Calculated properties

Interstitial H in zinc-blende GaP (F-43m) (charge +1, no free-carrier scattering, 1e20 defects/cm³) was studied in r²SCAN + T-matrix and Boltzmann transport (remark: this method missed its lab check on dopants that give free carriers; the defect's scattering is probably a little low; rough, as an atom is too loosely held to be harmonic), where its LTC at 300 K with a 20 nm boundary MFP equals 6.35 W/m-K, its LTC at 300 K with a 100 nm boundary MFP equals 13.1 W/m-K and its LTC at 300 K with a 1000 nm boundary MFP equals 21.9 W/m-K.
Within r²SCAN molecular dynamics, the recoil ejection of O from the surface of α-cristobalite SiO2(101) with 4.9 single silanols per nm² (kick along the outward normal to the O atom, which has 2 O-Si bonds to the surface and lies 1.50 Å below the highest atom, 1.63 nm² cell at 0 K, one trajectory after a recoil of 12.07 eV) is found to have a magnetisation integrated within the O's atomic spheres at t = 74.07 fs of 1.53 μ_B and a magnetisation integrated within the O's atomic spheres at t = 98.07 fs of 1.56 μ_B.
Within HSE06, Ta substituting for Hf in 1T-HfS2 (remark: a charge may not be stable; this method missed its lab check on levels) is found to have an emission bandwidth at 300 K for hole capture by a center of charge 0 of 0.33 eV.
Within HSE06, In substituting for Pb in TiZrPb2O6 (R3m) (site 3a, first coordination shell 9 × O, average site–O distance 2.77 Å) (remark: not checked against measurements) is found to have a most positive stable charge of 1 e and a lowest thermodynamically stable charge state of -1 e.
an interstitially incorporated O2 molecule in amorphous-phase In2O3 (void-adjacent site where it sits as triplet O2 in charge state 0, neither O bonded to a metal, E_F at the CBM, relative to O2 gas) was studied in DD-PBE0 (remark: a learned potential made the glass; not checked against measurements, and a related check on crystals missed; without dispersion; one site in one model), where its energy required to form the defect in charge state 0 equals 1.34 eV, its energy required to form the defect in charge state -1 equals 0.33 eV and its energy required to form the defect in charge state -2 equals -0.24 eV.
Ru substituting for Ga in GaAs (total magnetization (μB): 0 for q = +1, 1 for q = 0) was studied in HSE06 + one-dimensional multiphonon theory (remark: other routes probably dominate; such values missed their lab check badly, and real capture can be far faster), where its σ_p (direct multiphonon, 300 K, q = 0) equals 6e-19 cm², its σ_p (direct multiphonon, 150 K, q = 0) equals 5e-21 cm², its σ_p (direct multiphonon, 450 K, q = 0) equals 9.1e-18 cm², its hole trapping coefficient at 300 K via direct multiphonon emission, trap charge state 0 prior to capture equals 9.2e-12 cm³/s and its local Arrhenius activation energy of the cross-section for capturing a hole at charge 0, near 300 K equals 0.18 eV.
Within transition-state theory on HSE06-D3(BJ)//r²SCAN+rVV10 (no better than guessing on published processes), the initial uptake of bis(acetylacetonato)dioxomolybdenum with no inhibitor on amorphous WO3 with 4.1 OH per nm² (a model of tungsten's native oxide) versus amorphous Si3N4 with 4.3 NH2 and 4.3 NH per nm² (precursor pressure of 10 Pa) (remark: r2SCAN+rVV10 missed its lab check on sticking probabilities; first steps on ideal surfaces, not a film's selectivity; one patch of a glass that a learned potential made; the limits are for a further step that takes 1 s or no time; the slab has a lower form; this approach missed its lab check on selectivity; uptake on Si3N4 may be too low; uptake on oxidised W is rough) is found to have a lower bound on log10 of the oxidized W:Si3N4 uptake-rate ratio at 150 °C of -13.6, a lower bound on log10 of the oxidized W:Si3N4 uptake-rate ratio at 250 °C of -14.3, a lower bound on log10 of the oxidized W:Si3N4 uptake-rate ratio at 350 °C of -12.4, an upper bound on log10(r_ox-W/r_Si3N4) at 150 °C of 0.0, an upper bound on log10(r_ox-W/r_Si3N4) at 250 °C of -2.6 and an upper bound on log10(r_ox-W/r_Si3N4) at 350 °C of -2.6.
a single Cu adatom on one pseudomorphic layer of Ru grown on Mo(110) was studied in transition-state theory on r²SCAN+rVV10 (remark: not checked against measurements; the added element's arrangement is assumed), where its hopping rate per path in the easiest direction at 25 °C equals 160 s⁻¹, its hopping rate per path in the easiest direction at 100 °C equals 19000 s⁻¹, its hopping rate per path in the easiest direction at 250 °C equals 4.6e+06 s⁻¹ and its hopping rate per path in the easiest direction at 400 °C equals 9.7e+07 s⁻¹.